Computed values

Formula  Symmetry  Case  Theory  Remark  Result
CsVOBr3Cl  P1  -  r²SCAN  doubtful  hole mass (harmonic mean over directions) 2.451 m_e
Mg3Au2Zn  Cmmm  -  MS-PBEl  doubtful: it includes the strain energy of another functional's geometry  energy of formation -0.5 eV/atom
Mg3Hf4Zr2  P-1  P = 1 GPa  r²SCAN  -  density of states within about 0.2 eV of the Fermi level 0.498 states/eV per atom
MoP  P-6m2  +2% biaxial strain in the (11-20) plane, other dimensions held  r²SCAN  -  phonon-limited resistivity at 300 K 13 μΩ cm
KMg3ZnPAs2  Pmm2  -  PET-OMat-S+D3(BJ) (machine-learned potential)  -  bulk modulus 35 GPa
GaAl4N3As2  R3m  -  r²SCAN  -  density 4.048 g/cm³; mean distance to the nearest neighbour 2.082 Å; lattice constant a 3.180 Å; lattice constant c 51.94 Å; mean distance from the N site to its 4 nearest neighbours 1.923 Å
Ga2AlAs3  C222_1  -  r²SCAN  -  mean electron mass 0.09 m_e
Ge2C  I-4m2  -  SCAN  -  density of states within about 0.4 eV of the Fermi level 0.053 states/eV per atom